{"compound": "Na2Ag3Cl8", "space_group": "C2/m, monoclinic", "method": "r2SCAN+rVV10", "remark": "without LO-TO splitting", "highest zone-center phonon [cm⁻¹]": 284}
{"compound": "La2Ta2O7F2", "space_group": "C2/m, monoclinic", "system": "p-type carriers", "method": "HSE06+SOC", "Seebeck coefficient at 900 K (doping 1e+18 per cm³) [μV/K]": 770, "Seebeck coefficient at 900 K (doping 1e+19 per cm³) [μV/K]": 572, "Seebeck coefficient at 900 K (doping 1e+20 per cm³) [μV/K]": 374, "Seebeck coefficient at 900 K (doping 1e+21 per cm³) [μV/K]": 178}
{"compound": "SrLuCuS3", "space_group": "Cmcm, orthorhombic", "system": "electron carriers", "method": "HSE06+SOC", "highest power factor over relaxation time (300 K) [×10¹⁰ W/(m K² s)]": 3.5, "highest power factor over relaxation time (600 K) [×10¹⁰ W/(m K² s)]": 10, "highest power factor over relaxation time (900 K) [×10¹⁰ W/(m K² s)]": 18}
{"compound": "tin disulfide", "space_group": "Fd-3m, cubic", "method": "HSE06", "electronic permittivity": 6.19, "refractive index": 2.49, "birefringence": 0.000, "reflectance below the gap": 0.182, "electronic polarisability [Å³ per formula unit]": 10.8, "lab value": "SnS2 (CdI2 type, P-3m1): size of the birefringence = 0.69 (single crystal, at 690 nm); SnS2 (P-3m1): electronic permittivity = 5.7 (along c, infrared reflectivity), refractive index = 2.85 (at 589 nm, middle principal value)"}
{"compound": "C16H10CdN6S2", "space_group": "P-1", "method": "r2SCAN+rVV10", "isochoric specific heat at 298 K [J/(g K)]": 0.799}
{"compound": "Cd3O2Cl2", "space_group": "P21/c, monoclinic", "system": "p-type carriers", "method": "r2SCAN+SOC", "Seebeck coefficient at 300 K (doping 1e+18 per cm³) [μV/K]": 628, "Seebeck coefficient at 300 K (doping 1e+19 per cm³) [μV/K]": 430, "Seebeck coefficient at 300 K (doping 1e+20 per cm³) [μV/K]": 239, "Seebeck coefficient at 300 K (doping 1e+21 per cm³) [μV/K]": 91}
{"compound": "iridium diselenide", "space_group": "Pnma, orthorhombic", "system": "p-type carriers", "method": "r2SCAN+SOC", "remark": "The undoped crystal's own electrons and holes change the coefficient by 10 μV/K or more up to 10²¹ per cm³ at 300 K, up to 10²¹ at 600 K and up to 10²¹ at 900 K, and the second set's often at heavier doping and lower temperature too. Those values hang on the overlap, and on giving electrons and holes the same relaxation time. r2SCAN can close a real gap. HSE06 gives these bands no gap", "Seebeck coefficient at 900 K (doping 1e+18 per cm³) [μV/K]": 16, "Seebeck coefficient at 900 K (doping 1e+19 per cm³) [μV/K]": 16, "Seebeck coefficient at 900 K (doping 1e+20 per cm³) [μV/K]": 18, "Seebeck coefficient at 900 K (doping 1e+21 per cm³) [μV/K]": 32}
{"compound": "CaMg3Si4O12", "space_group": "C2", "system": "at 300 K", "method": "r²SCAN", "median free path (heat carriers) [nm]": 24, "median speed (heat carriers) [km/s]": 4.2, "median lifetime (heat carriers) [ps]": 4.9}
{"compound": "SrMg(SO4)2", "space_group": "R-3, rhombohedral", "system": "T/K = 600", "method": "r²SCAN", "frequency below which heat is carried (50%) [cm-1]": 71, "frequency below which heat is carried (90%) [cm-1]": 317}
{"compound": "calcium molybdate", "space_group": "I41/amd, tetragonal", "method": "r²SCAN", "strongest Raman line [cm-1]": 946, "strongest Raman line percent of area": 35, "strongest Raman line efficiency [×10⁻⁹ per cm per sr]": 220, "total Raman efficiency [×10⁻⁹ per cm per sr]": 640, "mean electronic permittivity": 3.22}
{"compound": "BaYCuTe3", "space_group": "Cmcm, orthorhombic", "method": "r²SCAN", "band gap's slope at 300 K (by thermal expansion) [meV/K]": 0.14, "band gap's zero point shift (by thermal expansion) [meV]": 11, "band gap's shift at 300 K (by thermal expansion) [meV]": 47}
{"compound": "Cs3Y2I9", "space_group": "P63/mmc", "method": "r2SCAN+rVV10 and r2SCAN", "strongest infrared line [cm-1]": 187, "strongest infrared line's intensity [km/mol]": 537, "total infrared intensity [km/mol]": 1101, "highest polar longitudinal frequency [cm-1]": 203}